crystal  symmetry  method  bulk modulus K [GPa]
intermetallic Sc2RuNi  #225  PBEsol  140
MgHgS2 (magnesium mercury sulfide)  #31  LDA  62
intermetallic PtCu2Al  #123  MACE-MPA-0 (machine-learned potential)  168
NiAgAl2  R3m  EAM (force field)  107
intermetallic NbIrPb  #216  PBEsol  176
RbCdAsBr3Cl3  #1  PBEsol  14
intermetallic WCu3Al4  #65  MACE-MPA-0 (machine-learned potential)  153
KLaAg2I6  R3  PBEsol  23
intermetallic Mg4RhAg  #123  PET-OMAD-S (machine-learned potential)  62
AlB2P2Sb  #156  HSE06  112
Y2ZnSi2 (yttrium zinc silicide)  #71  PBEsol  90
Ag3Al2GaSe6 (silver aluminum gallium selenide)  #157  PBEsol  71
CsZnTlF4 (cesium zinc thallium fluoride)  #107  HSE06  27
Cs3La3TeS5  #8  MACE-MPA-0 (machine-learned potential)  29
intermetallic NbIr2Cu  #139  PET-OMat-S (machine-learned potential)  246
AgAlCOCl4  P-1  MACE-MPA-0+D3(BJ) (machine-learned potential)  6